Calculated properties

crystal; symmetry; functional; remark; result; experimental value
rhombohedral RbBiSeS; R3m, rhombohedral; HSE06; -; "theoretical direct gap E_g^dir 2.24 eV; theoretical band gap including spin-orbit coupling 1.31 eV; theoretical minimum direct band gap with spin-orbit coupling 1.68 eV"; -
tetragonal Cs2Yb2AsP; P4mm, tetragonal; HSE06; -; "theoretical direct gap E_g^dir 1.50 eV; theoretical band gap including spin-orbit coupling 0.91 eV; theoretical minimum direct band gap with spin-orbit coupling 0.95 eV"; -
rhombohedral Cd2ZrSnO6; R3, rhombohedral; HSE06; -; "theoretical direct gap E_g^dir 3.70 eV; theoretical band gap including spin-orbit coupling 3.69 eV; theoretical minimum direct band gap with spin-orbit coupling 3.69 eV"; -
CaRuF6; P312; HSE06; -; theoretical direct gap E_g^dir 2.56 eV; -
tetragonal RaGdFe2O5; P4/mmm, tetragonal; r²SCAN+U; -; "theoretical direct gap E_g^dir 0.92 eV; theoretical band gap including spin-orbit coupling 0.89 eV"; -
In3TeI7; P3m1; r²SCAN+rVV10; -; "theoretical direct gap E_g^dir 1.42 eV; theoretical band gap including spin-orbit coupling 1.08 eV"; -
monoclinic Ba2CeAg2S5; C2/m, monoclinic; HSE06; -; "theoretical direct gap E_g^dir 1.68 eV; theoretical band gap including spin-orbit coupling 1.30 eV; theoretical minimum direct band gap with spin-orbit coupling 1.56 eV"; -
InGaZrBr6; P-31c; HSE06; -; "theoretical direct gap E_g^dir 2.34 eV; theoretical band gap including spin-orbit coupling 2.23 eV"; -
Ca2BiGaO6; P21/c; HSE06; -; "theoretical direct gap E_g^dir 2.80 eV; theoretical band gap including spin-orbit coupling 2.77 eV; theoretical minimum direct band gap with spin-orbit coupling 2.81 eV"; -
19H-SiC; -; HSE06; -; "theoretical direct gap E_g^dir 4.10 eV; theoretical band gap including spin-orbit coupling 2.87 eV"; "SiC (3C): band gap = 2.3 eV (indirect; same value listed for 0 K and room temperature); SiC (cubic, F-43m): smallest direct gap = 6.0 eV (300 K)"
triclinic C16H15N3O6; P1, triclinic; r²SCAN+rVV10; -; theoretical direct gap E_g^dir 2.09 eV; -
trigonal RbHoCdBr6; P-31c, trigonal; HSE06; 4f levels left out; theoretical direct gap E_g^dir 4.68 eV; -
orthorhombic Rh2O3; Pbcn, orthorhombic; GW (G0W0@r²SCAN); -; "theoretical direct gap E_g^dir 1.49 eV; quasiparticle renormalization factor Z at the VBM 0.70; Z(CBM) 0.72; theoretical band gap including spin-orbit coupling 1.49 eV; theoretical minimum direct band gap with spin-orbit coupling 1.50 eV"; "Rh2O3 (I, R-3c): band gap = 1.4 eV; Rh2O3 (III, Pbca): band gap = 1.2 eV"
rhombohedral Mg2ScPaS6; R3, rhombohedral; r2SCAN; -; "theoretical direct gap E_g^dir 2.13 eV; theoretical band gap including spin-orbit coupling 1.90 eV"; -
monoclinic Tl4CeSe4; C2/m, monoclinic; r²SCAN+rVV10; -; "theoretical direct gap E_g^dir 0.61 eV; theoretical band gap including spin-orbit coupling 0.49 eV"; -
monoclinic KCmGeS4; P21, monoclinic; HSE06; -; "theoretical direct gap E_g^dir 3.54 eV; theoretical band gap including spin-orbit coupling 3.36 eV"; -